{"formula": "PbPoMnO6", "sg": "P312", "case": "neutral O vacancy, 27-atom cell", "xc": "DFT (r2SCAN)", "average outward movement of the atoms coordinating the defect site [Å]": 0.092, "displacement d_max of the most displaced host atom [Å]": 0.439}
{"formula": "monoclinic Ge6 S3 Se2 Te1", "sg": "Cm, No. 8", "case": "Te_Se× (site 2 of 2), 36-atom cell", "xc": "DFT-PBEsol", "average outward movement of the atoms coordinating the defect site [Å]": 0.085, "displacement d_max of the most displaced host atom [Å]": 0.124}
{"formula": "LaCuPdSb2", "sg": "P4/nmm", "case": "neutral Cu-on-Sb antisite (4-fold site), 40-atom cell", "xc": "DFT (r2SCAN)", "average outward movement of the atoms coordinating the defect site [Å]": -0.114, "displacement d_max of the most displaced host atom [Å]": 0.187}
{"formula": "tetragonal Au1 In2 Pd5", "sg": "I4/mmm, No. 139", "case": "In_Pd× (next to 4 In and 8 Pd), 32-atom cell", "xc": "DFT (r2SCAN)", "average outward movement of the atoms coordinating the defect site [Å]": 0.025, "displacement d_max of the most displaced host atom [Å]": 0.157}
{"formula": "cubic Ir1 Nb1 Ta1 Ti1", "sg": "F-43m, No. 216", "case": "V_Ta×, 32-atom cell", "xc": "DFT (r2SCAN)", "average outward movement of the atoms coordinating the defect site [Å]": -0.111, "displacement d_max of the most displaced host atom [Å]": 0.310}
{"formula": "trigonal Mn3 Ti1", "sg": "P3m1, No. 156", "case": "V_Mn× (site 4 of 5), 36-atom cell", "xc": "DFT-PBEsol", "average outward movement of the atoms coordinating the defect site [Å]": -0.089, "displacement d_max of the most displaced host atom [Å]": 0.127}
{"formula": "orthorhombic Ca5 Ge1 Pd2", "sg": "Fmmm, No. 69", "case": "V_Pd× (site 2 of 2), 32-atom cell", "xc": "DFT (r2SCAN)", "average outward movement of the atoms coordinating the defect site [Å]": 0.027, "displacement d_max of the most displaced host atom [Å]": 0.134}
{"formula": "triclinic ordered PbS0.5Se0.125Te0.375", "sg": "P-1, No. 2", "case": "Se_Pb× (site 1 of 4), 32-atom cell", "xc": "DFT (r2SCAN)", "average outward movement of the atoms coordinating the defect site [Å]": 0.044, "displacement d_max of the most displaced host atom [Å]": 0.364}
{"formula": "LiSr2RuO6", "sg": "Fm-3m", "case": "neutral Ru vacancy, 40-atom cell", "xc": "DFT (r2SCAN)", "average outward movement of the atoms coordinating the defect site [Å]": 0.082, "displacement d_max of the most displaced host atom [Å]": 0.250}
{"formula": "hexagonal Cu2 La1 Pt3", "sg": "P6/mmm, No. 191", "case": "La_Cu×, 36-atom cell", "xc": "DFT (r2SCAN)", "average outward movement of the atoms coordinating the defect site [Å]": 0.170, "displacement d_max of the most displaced host atom [Å]": 0.306}
{"formula": "triclinic As2 Pd8 Pt1", "sg": "P-1, No. 2", "case": "V_As×, 33-atom cell", "xc": "DFT (r2SCAN)", "average outward movement of the atoms coordinating the defect site [Å]": -0.038, "displacement d_max of the most displaced host atom [Å]": 0.172}
{"formula": "cubic Cu4 Pd1 Sb1", "sg": "F-43m, No. 216", "case": "Pd_Sb×, 24-atom cell", "xc": "DFT (r2SCAN)", "average outward movement of the atoms coordinating the defect site [Å]": -0.037, "displacement d_max of the most displaced host atom [Å]": 0.044}